RbTlTe₃ [Cm] was studied in r²SCAN+rVV10, where its enthalpy of formation equals -0.5 eV/atom.
Within HSE06, Li3Cd2InS4 [P-3m1] is found to have an enthalpy of formation of -0.9 eV/atom.
Within r2SCAN, PtGe₂O₆ [P-31m] is found to have an enthalpy of formation of -1.3 eV/atom.
LaTh3 [Pm-3m] was studied in r²SCAN+rVV10, where its enthalpy of formation equals 0.0 eV/atom.